First-principles data

crystal & case & method & remark & result \\
\hline
H-passivated Si(100)-2×1 surface made up of H–Si–Si–H dimers & band of the antisymmetric Hf-Cl stretch of Cl bonded to Hf (2 modes per cell) at the reacting site after the step Si-H* + HfCl4 → Si-HfCl3* + HCl, 1.2 nm² cell & GGA-PBEsol & the product may have lower forms & average length of the bonds undergoing the stretching vibration 2.296 Å \\
low-cristobalite SiO$_2$(101) (single-silanol coverage: 4.9 nm⁻²) & band of the Si-O stretch of O bonded to Ru and Si (mixed with the motion of the slab's own bonds; one mode per cell) at the reacting site after the step O-H* + RuCp2 → O-Ru(C5H5)* + CpH, 1.6 nm² cell & r2SCAN+rVV10 & the product may have lower forms & average length of the bonds undergoing the stretching vibration 1.592 Å; longitudinal Cartesian force constant between the bonded atoms 31.0 eV/Å²; band composition (share of the assigned motion) 70 % \\
β-Si3N4(0001) with 6.0 NH2 and 6.0 NH per nm² & band of the antisymmetric N-H stretch of weakly hydrogen-bonded NH2 bonded to Si (3 modes per cell) at the reacting site before the step N-H* + HfCp(NMe2)3 → N-Hf(C5H5)(NMe2)2* + HNMe2, 1.5 nm² cell & GGA-PBEsol & - & average length of the bonds undergoing the stretching vibration 1.023 Å \\